DFT results

* Nb6InSn (Amm2): r2SCAN meta-GGA average interband contribution to Im(ε) in the 800–2500 nm range 49
* MgHf3N4 (Pm-3m): r2SCAN meta-GGA mean Mg Bader volume 4.6 Å3, mean Hf Bader volume 10.8 Å3, mean N Bader volume 13.3 Å3
* YCuTeS (R-3m): HSE06 hybrid DFT theoretical direct gap E_g^dir 2.18 eV, theoretical E_g^SOC 1.72 eV, theoretical minimum direct band gap with spin-orbit coupling 1.97 eV
* Nb4VRu (P4/mmm): r2SCAN meta-GGA unscreened plasma frequency 5.59 eV, root-mean-square Fermi velocity 4.83 ×10⁵ m/s, electrical resistivity times electron MFP 8.34 ×10⁻¹⁶ Ω m², minimum plasma energy ħω_p 4.26 eV, largest principal value of ω_p 6.15 eV, resistivity–mean free path product along the best axis 6.76 ×10⁻¹⁶ Ω m²
* YAgS2 (Pnma): r²SCAN + spin-orbit coupling SOC-induced valence-band spin splitting 0.00 meV, VB spin-splitting coefficient α 0.00 eV Å, conduction-band spin splitting Δ_c 0.00 meV, linear spin-splitting coefficient of the conduction band 0.00 eV Å
* Fe13Ge2 (P-1): r2SCAN meta-GGA DOS(E_F) 0.51 per eV per atom
* Ag2Zn3Al3 (R32): r2SCAN meta-GGA elastic stiffness constant C11 162 GPa, elastic stiffness constant C12 57.5 GPa, elastic stiffness constant C13 64.4 GPa, elastic stiffness constant C33 156 GPa, elastic stiffness constant C44 59.4 GPa, elastic stiffness constant C14 10.9 GPa
* CeInTe2 (R-3m): r²SCAN+rVV10 m_e* (DOS) 22 m_0, conduction-band effective DOS at 300 K 2.7e+21 cm^-3, splitting between the lowest CB and the next like-spin CB 0.00 eV, effective mass (holes) 0.34 m_0, valence-band density-of-states effective mass 0.34 m_0, effective density of states in the valence band at 300 K 5e+18 cm^-3
* LiSrAlF6 (P21/c): r2SCAN meta-GGA energy above the convex hull 10 meV atom⁻¹, E_coh 5.22 eV per atom, density 3.65 g/cm3 [experiment: LiSrAlF6 (trigonal, P-31c): density = 3.45 g/cm³ (300 K)]
* SrZr4(AsO4)6 (R-3): r2SCAN meta-GGA elastic stiffness constant C11 79.4 GPa, elastic stiffness constant C12 9.8 GPa, elastic stiffness constant C13 43.3 GPa, elastic stiffness constant C33 121 GPa, elastic stiffness constant C44 49.4 GPa, elastic stiffness constant C14 -9.8 GPa
* RuAsPo (P21/c): r2SCAN meta-GGA shortest Ru–As distance 2.42 Å, shortest Ru–Po distance 2.77 Å
* MgMnZn4 (F-43m): r2SCAN meta-GGA heat of formation -0.12 eV per atom
* MgCrO4·5H2O (P-1): HSE06 hybrid DFT theoretical direct gap E_g^dir 4.61 eV, theoretical E_g^SOC 4.56 eV
* LaMgPd2Al (P4/nmm): r2SCAN meta-GGA bulk modulus B_0 82 GPa
* Cs2MnBr4Cl2 (I4/mmm): r²SCAN+U+rVV10 electron mass m* in the basal (ab) plane 1.5 m_0, electron mass parallel to the c-axis 1.3 m_0
* EuZr(BO3)2 (R-3): r2SCAN meta-GGA m_e* 1.70 m_0
* AgRhS2 (P21/m): r2SCAN meta-GGA mean Ag Bader volume 24.6 Å3, mean Rh Bader volume 13.9 Å3, mean S Bader volume 19.4 Å3
* Sr2Pt5Zn5 (Pmmm): r2SCAN meta-GGA heat of formation -0.69 eV per atom
* Sr3Mn2NbO9 (P-3m1): r²SCAN+U bulk-to-shear modulus ratio 1.62, speed of sound (longitudinal) 7.48 km s⁻¹, transverse acoustic velocity 4.36 km s⁻¹, v_m 4.83 km s⁻¹, Debye temperature 629 K, minimal lattice thermal conductivity (k_min) 1.7 W/mK
* CeOSe (P4/nmm): r2SCAN meta-GGA main component V_zz of the EFG tensor at O 0.45 ×10²¹ V/m², EFG asymmetry parameter η at the O site 0.00, magnitude of the O quadrupole coupling constant 0.277 MHz, highest O NQR frequency 0.083 MHz, main component V_zz of the EFG tensor at Se -3.14 ×10²¹ V/m², EFG asymmetry parameter η at the Se site 0.00
* Ni2ZnB (C2/m): r2SCAN meta-GGA reflectance (λ = 450 nm) 46 %, reflectance (λ = 550 nm) 48 %, reflectance (λ = 633 nm) 49 %, reflectance (λ = 650 nm) 50 %
* YNiRhIn (F-43m): r2SCAN meta-GGA position of the reflectivity dip 540 nm, reflectance at the dip 46 %
* Y2Bi2O (C2/m): r²SCAN+rVV10 partial DOS of Y 4d states at E_F per eV and Y atom 0.22, partial DOS of Bi 6s states at E_F per eV and Bi atom 0.017, partial DOS of Bi 6p states at E_F per eV and Bi atom 0.26, partial DOS of O 2p states at E_F per eV and O atom 0.016
* In3Te (I4/mmm): r²SCAN+rVV10 5s-projected electron count per In site in the occupied bands 1.5, occupied In 5s band center relative to the Fermi level -4.29 eV, 5p-projected electron count per In site in the occupied bands 1.5, 5s-projected electron count per Te site in the occupied bands 1.8, occupied Te 5s band center relative to the Fermi level -11.15 eV, 5p-projected electron count per Te site in the occupied bands 4.2
* GePTe (Pnna): r²SCAN+rVV10 valence-band density-of-states effective mass 2.2 m_0, effective density of states in the valence band at 300 K 8.4e+19 cm^-3, E(VB) − E(VB−1) 0.00 eV
* Zr10Ge6C (P-31m): r2SCAN meta-GGA optical absorption per unit volume of a small spherical particle in water between 400 and 700 nm 12 μm²/μm³, optical absorption per unit volume of a small spherical particle in water between 700 and 1350 nm 6.1 μm²/μm³
* Zr4CoC2 (Cmcm): r2SCAN meta-GGA logarithmic derivative of the magnetic moment with respect to volume 6.99, B 160 GPa
* Zr2PdAl3 (R-3m): r2SCAN meta-GGA real part of the relative permittivity at 633 nm -1.6, ε_2 at 633 nm 18
* Ba4AsPO (Cmcm): r²SCAN+rVV10 elastic stiffness constant C11 78.4 GPa, elastic stiffness constant C12 26.1 GPa, elastic stiffness constant C13 34.7 GPa, elastic stiffness constant C22 75.8 GPa, elastic stiffness constant C23 25.1 GPa, elastic stiffness constant C33 78.6 GPa
* HfTa3Co2 (Fmm2): r2SCAN meta-GGA bulk modulus B_0 210 GPa
* GdHoCu2O2S2 (P4mm): r2SCAN meta-GGA (remark: 4f levels left out) energy above the convex hull 28 meV atom⁻¹, density 7.46 g/cm3, total magnetization excluding the 4f moments of holmium 0.00 μB per formula unit
* CsWBr6 (R3m): r²SCAN+U+rVV10 W local moment 0.75 Bohr magnetons